DFT (r2SCAN) run on Ti2Ru2Co2ZnAl (P-4m2) finished: cell volume per atom = 13.0 Å³ per atom
hybrid DFT (HSE06) run on rhombohedral Al1 In1 Se6 Zn3 (R3) finished: cell volume per atom = 25.1 Å³ per atom